PBEsol gives ordered Hg0.5Zn0.5Se (space group P3m1, No. 156) (uniaxial [0001] strain of -1%) a frequency of the lowest Γ-point optical mode (negative values denote imaginary frequencies) of 26.40 cm-1.
SevenNet-l3i5 (machine-learned potential) predicts that wolframite nickel tungstate (uniaxial [100] strain of +3%) (remark: not the ground state) has a frequency of the lowest Γ-point optical mode (negative values denote imaginary frequencies) of 92.76 cm-1.
SevenNet-0 (machine-learned potential) gives tantalum disilicide (TaSi2) (space group I4/mmm, No. 139) (fixed WSi2 cell) a frequency of the lowest Γ-point optical mode (negative values denote imaginary frequencies) of 232.6 cm-1.
SevenNet-0 (machine-learned potential) predicts that SnWO5 (space group Amm2, No. 38) has a frequency of the lowest Γ-point optical mode (negative values denote imaginary frequencies) of -59.61 cm-1.
PBEsol gives silicon-XII a frequency of the lowest Γ-point optical mode (negative values denote imaginary frequencies) of 119.5 cm-1.
MACE-MPA-0 (machine-learned potential) gives RbAgBrI (space group R3m, No. 160) a frequency of the lowest Γ-point optical mode (negative values denote imaginary frequencies) of 19.03 cm-1.
PBE predicts that L10 PtZn (space group P4/mmm, No. 123) (under an applied pressure of 3 GPa) has a frequency of the lowest Γ-point optical mode (negative values denote imaginary frequencies) of 154.5 cm-1.
PW91 gives PbB2SnO6 (space group R-3, No. 148) a frequency of the lowest Γ-point optical mode (negative values denote imaginary frequencies) of 83.35 cm-1.
PET-OMAD-S (machine-learned potential) predicts that ordered Ga0.75Al0.25Bi (space group R3m, No. 160) has a frequency of the lowest Γ-point optical mode (negative values denote imaginary frequencies) of 20.24 cm-1.
PET-OMat-S (machine-learned potential) gives CeBC (space group I4mm, No. 107) a frequency of the lowest Γ-point optical mode (negative values denote imaginary frequencies) of 218.7 cm-1.
GFN1-xTB (tight binding) predicts that SnPbSi6 (space group P-42m, No. 111) has a frequency of the lowest Γ-point optical mode (negative values denote imaginary frequencies) of 39.85 cm-1.
SevenNet-l3i5 (machine-learned potential) predicts that WMo2 (space group Fmmm, No. 69) (+0.75% (001) biaxial strain) has a frequency of the lowest Γ-point optical mode (negative values denote imaginary frequencies) of 75.28 cm-1.